Simulation summary

formula	symmetry	case	theory	result	observed
rock-salt ScN	Fm-3m	-	GGA-PBEsol	lattice parameter along the a axis 4.473 Å; mass per unit volume 4.377 g/cm3; average nearest-neighbor distance 2.236 Å; smallest first-neighbour distance of nitrogen 2.236 Å; first-shell N bond distance (max.) 2.236 Å	a = 4.502 Å (rocksalt), density = 4.21 g/cm³ (cubic, theoretical density)
TaRhS4	-	sheet	GGA-PBEsol	lattice parameter along the a axis 3.424 Å; lattice constant b 11.25 Å; average nearest-neighbor distance 2.369 Å; thickness t measured between outermost atomic centres 3.247 Å	-